Simulation summary

r²SCAN+rVV10 predicts that the ligand transfer F* + CH3OH → OCH3* + HF, which hands OCH3 to a top Si atom (originally bonded to 3 O and 1 F) on crystalline SiO2 in the α-cristobalite form, (101) face, with 4.9 F atoms/nm² (1.63 nm² slab cell) (remark: not checked against measurements) has a reactant adsorption energy before reaction (negative means binding) of -0.44 eV, a reaction energy from the separated reactants to the separated products of 0.28 eV, a ΔE_rxn (separated reactants → adsorbed products, before desorption) of -0.06 eV and a ΔE_des of the gaseous product of 0.34 eV.

optB88-vdW//rev-vdW-DF2 gives SiH3CH3* ⟶ CH3* + SiH3* on Ni/Si-terminated NiSi(111) with an iPr-amd areal density of 1.3 per nm² (1.54 nm² cell, iPr-amd: N,N'-diisopropylacetamidinate) (remark: the same calculation in rev-vdW-DF2 missed its lab check on clean surfaces' barriers; the clean surface was searched harder than the layer; only an estimate, as no saddle converged; the clean surface's cell may differ in width; it binds differently on the clean surface) a TS energy shift, covered minus clean surface, gas-referenced of -0.13 eV.

rev-vdW-DF2//r²SCAN+rVV10 predicts that the etch step *WCl2 + *Cl → WCl3(g) (the W is an adatom, and takes Cl from the terrace) on W(110) with 0.9×10¹⁴ Cl/cm² on its terrace (1.13 nm² slab cell) (remark: not checked against measurements; a higher saddle may lie on the way; the open-shell product is less sure) has an overall energy barrier, desorption included (largest energy rise from any state to any later state) of 6.65 eV.

DFT-r2SCAN gives one boron atom introduced into the amorphous TaN structure (in one cell, at the highest saddle of the easiest endless path, with nearby atoms N 2.02, N 2.09, Ta 2.14, Ta 2.20, Ta 2.21, Ta 2.36, Ta 2.43 Å away) (remark: a learned potential made the glass) a net Bader charge of the boron atom of -0.75 e, an approximate partial volume of B of 6.8 Å3 and a largest displacement magnitude among host atoms (on Ta) of 0.89 Å.

r²SCAN+rVV10 gives Ru at the coincidence interface of Ir(111) with two sheets of graphene (energetically preferred site, 0.83 nm² of interface per solute atom, supercell of 13:16 surface unit cells, rotated 13.9°, graphene strain -0.5% and -0.5%) (remark: an idealized interface, with no sites tried inside the graphene) a minimum Ru-Ir distance from the solute of 2.65 Å, a net Bader charge of the Ru solute of 0.44 e, a Hirshfeld magnetic moment on the Ru solute atom of 0.00 Bohr magnetons and a Voronoi volume VV of solute Ru of 13.7 Å3.

DFT-HSE06 predicts that an O vacancy with added H near the interface of monoclinic HfO2(001) on amorphous SiO2 (5.9 Å into the monoclinic HfO2 from interface 1) (remark: one site in one model; not checked against measurements) has a binding energy of H relative to a free H atom (positive if bound), charge state +1 before and after binding of 3.77 eV, a binding energy of H relative to a free H atom (positive if bound), charge state 0 before and after binding of 2.57 eV and a binding energy (positive if bound) relative to a free H atom (Fermi level at mid-gap of monoclinic HfO2) of 3.04 eV.

DFT-HSE06 predicts that oxygen interstitial near the heterointerface of an amorphous Al2O3 film on amorphous SiO2 (2.7 Å into amorphous Al2O3 from interface 1, bonded to 1 Al + 1 Si at charge 0 and to 3 Al at charge -2, EF at the VBM of amorphous Al2O3, vs O2 molecules) (remark: one site in one model; its depth differs with its charge; not checked against measurements) has a ΔHf (q = -1) of 3.37 eV.

DFT-HSE06 predicts that the V_N + 2H defect close to the interface of Si3N4 on the polar faces of Al0.25Ga0.75N (d = 1.2 Å into a-Si3N4 from the metal-polar (0001) Al0.25Ga0.75N interface (#1)) (remark: one site in one model; the defect moves or rebonds away from this site; not checked against measurements) has an EB (positive = exothermic binding) from 2 atomic H, same charge +3 on both sides of the reaction of 6.33 eV and a binding energy relative to 2 free H atoms (positive if bound), Fermi level at the VBM of Al0.25Ga0.75N of 6.33 eV.

DD-RSH-CAM predicts that Pd on the Si site (Pd_Si) in Si2CN4 (space group Aea2, #41) (remark: less sure for a partly filled d or f shell; a charge may not be stable; the carriers may be the host's own) has a (3−/4−) CTL above the VBM of 7.24 eV and a (3−/4−) CTL below the CBM of 0.22 eV.

G₀W₀@r²SCAN + r²SCAN relaxation energies gives an interstitial Co atom (Co_i) in rhombohedral LaAlO3 (space group R-3c, #167) (remark: a lower state may be missing; less sure for a partly filled d or f shell; r2SCAN misplaces the host's 4f levels; the host's gap may be too narrow; not converged with the cell's size; not checked against measurements) a (2+/+) CTL above the VBM of 2.20 eV and a (+/0) CTL above the VBM of 4.32 eV.

r²SCAN+rVV10 gives the band of the C-H stretch of CH bonded to two C and Ru (5 modes per cell) at the reacting site after the step RuCp2 → Ru(C5H5)* + C5H5* on pristine Ta(110) (1.2 nm² per periodic cell) (remark: such values missed their lab check in r2SCAN+rVV10; the product may have lower forms) a ν̃_harm of the band's lowest-wavenumber component of 3206 cm⁻¹ and a harmonic frequency ω of the band's highest-frequency mode of 3235 cm⁻¹.

r²SCAN ΔSCF on r²SCAN+rVV10 geometries predicts that a C atom (in C6H14O3V; bonded to 3 H and C; one of 4 alike) of the adsorbed product of the step O-H* + VO(OiPr)3 → O-VO(OiPr)2* + iPrOH on hydroxylated alpha-phase Al2O3 (0001) with 15.3 × 10¹⁴ bridging OH groups per cm² (surface concentration Γ = 0.73 nm⁻²) (remark: its lab check passed, but had no case like this; the product may have lower forms) has a C 1s binding energy (referenced to the vacuum level of the adsorbate-free surface, calibrated to one measured line) of 289.71 eV.

RPBE//rev-vdW-DF2 gives CoH(PF3)4 adsorbed on Co/Si-terminated CoSi(100) precovered with 20.5 Co per nm² (1.56 nm² cell) (remark: the same calculation in rev-vdW-DF2 missed its lab check on clean surfaces; may include the slab's own magnetism; it may split as it lands; it binds differently on the clean surface) a coverage-induced change in adsorption energy from the clean surface (positive if weaker) of 0.34 eV.

r²SCAN+rVV10 predicts that t-phase HfO2 (space group P42/nmc) with 12.5 cation% Y and 6.25 cation% W (cell and ions relaxed to zero stress, single Hf26Y4W2O64 SQS cell) (remark: the tetragonal cell is distorted, and is tetragonal only on average) has a cell volume normalised by the number of cation sites of 33.70 Å3.

HSE06 on r²SCAN geometries predicts that an O atom (bonded to 2 In and 1 Zn; 3.78 Å from the defect) at interstitial H (charge -1; as H on metal; nearest metals Zn at 1.7 Å, In at 1.8 Å, Zn at 2.8 Å, Ga at 3.1 Å and In at 3.2 Å) in a-InGaZnO (In:Ga:Zn = 3:1:1) (remark: such values missed their lab check; a learned potential made the glass; usually not the lowest form at this charge) has a ¹⁷O quadrupolar coupling constant C_Q of 5.38 MHz.

DFT-HSE06 predicts that Re on Cd's site in zinc-blende CdTe (space group F-43m) (net spin 4 μB at charge +1 and 5 μB at charge 0, in a metastable form at charge +1) (remark: such values missed their lab check) has an emission FWHM at 0 K for electron capture in charge state +1 of 0.13 eV and a spectral width of the emission at T = 0 K (h⁺ capture, initial q = 0) of 0.11 eV.

rev-vdW-DF2 gives SiHCl2 adsorbed on Si-terminated tetragonal WSi2(112) precovered with 14.5 Si per nm² (1.24 nm² cell) (remark: an adsorbed state may be short-lived; the search may have missed a lower arrangement of the layer) a shortest adsorbate-surface Si-Si bond length of 2.35 Å, a chlorine–silicon bond length in the adsorbate of 2.08 Å and a silicon–hydrogen bond length in the adsorbate of 1.49 Å.

DFT (LDA) predicts that TiO2 in the rutile structure with Ti partially replaced by Nd and Ta (1 and 1, respectively, in 16 formula units) (T = 0 K, single domain, strain fixed at the zero-stress geometry, most favorable configuration found, SG Cm, ideal rutile cell axes, a ≤ b) (remark: the same calculation in r2SCAN+rVV10 missed its lab check; the rutile cell is partly reconstructed; the rutile cell can't hold a distortion that may lower it; the cell is polar, so this may be a frozen ferroelectric's response; undoped rutile TiO2 comes out much too soft) has a b-axis relative permittivity between −1 and +1 MV/cm of 188, an induced polarization ΔPb at 1 MV/cm (E ∥ b, polarity with the weaker response) of 15.87 μC/cm2, a charged energy density for a b-axis field of 1 MV/cm with the dielectrically stiffer polarity of 7.10 J/cm³, a field-induced polarization at 1 MV/cm along b in the softer sense of 17.29 μC/cm2 and an energy-storage density W at E = 1 MV/cm (E ∥ b, softer polarity) of 7.45 J/cm³.

harmonic transition-state theory on optB88-vdW//rev-vdW-DF2 predicts that the reaction Ru(Me-amd)2(CO)2* → Ru(Me-amd)2(CO)* + CO* on Ru(0001) precovered with 5.0 H per nm² (1.59 nm² cell, Me-amd: N,N'-dimethylacetamidinate) (remark: the same calculation in rev-vdW-DF2 missed its lab check on clean surfaces' barriers; the search may have missed a lower arrangement of the layer; may be too fast, as any rise to the separated fragments isn't counted) has a log10 k_fwd (s⁻¹) at 200 °C of 10.7, a log10 k_fwd (s⁻¹) at 300 °C of 11.2 and a log10 k_fwd (s⁻¹) at 400 °C of 11.6.

ωB97M-V//ωB97X-D3(BJ) gives the gas-phase dissociation W(CO)4(py)⁻ → W(CO)3(py)⁻ + CO (py: pyridine) (remark: not checked against measurements) a fragmentation energy at 0 K of 1.52 eV.

r²SCAN+rVV10 predicts that a loss peak (mostly the antisymmetric N-H stretch of NH2 bonded to Si) in the infrared difference spectrum (after less before, reacting groups only, field normal to the surface, 20 cm-1 line width) of the step N-H* + HfCl4 → N-HfCl3* + HCl on amorphous Si3N4 with 4.3 NH2/nm² and 4.3 NH/nm² (1.2 nm² per periodic cell) (remark: such values missed their lab check in r2SCAN+rVV10; one small patch, and a learned potential made the glass; the product may have lower forms) has an ω_harm of 3600 cm⁻¹.

r²SCAN+rVV10 gives the ligand transfer F* + CH3COOH → CH3COO* + HF, which hands CH3COO to a top Zr atom (originally bonded to 6 F) on ZrF4 (β polymorph), (100) surface (1.54 nm² slab cell) (remark: not checked against measurements; the product has a lower form) a reaction energy from the separated reactants to the separated products of 0.18 eV and a ΔE_des of the gaseous product of 1.05 eV.

DFT-r2SCAN predicts that a Ga atom (with a share of the trapped electrons; neighbours O at 1.87, 1.89 and 1.95 Å; nearest metal Ga at 2.39 Å; 4.68 Å from the defect) at interstitial H (charge -1; as a hydroxyl; nearest metals Ga at 2.4 Å, Zn at 2.5 Å, Zn at 2.5 Å, Ga at 2.6 Å and Ga at 2.7 Å) in amorphous Ga-Zn mixed oxide with a molar Ga-to-Zn ratio of 5:1 (remark: such values missed their lab check; a learned potential made the glass; metals trap two of the electrons; includes a lasting rearrangement of the glass; the sign means little, as η is near 1) has a C_Q (e²qQ/h) of ⁷¹Ga of 20.0 MHz and an electric field gradient asymmetry parameter of 0.94.

PBEsol on HSE06 geometries gives Mo on Al's site in wurtzite AlN (space group P63mc) (charge -1, spin 2, about C1 symmetry) a total spin-up minus spin-down population of the Al atoms of 0.52 electrons, a total spin-up minus spin-down population of the Mo atoms of 2.64 electrons and a total spin-up minus spin-down population of the N atoms of 0.84 electrons.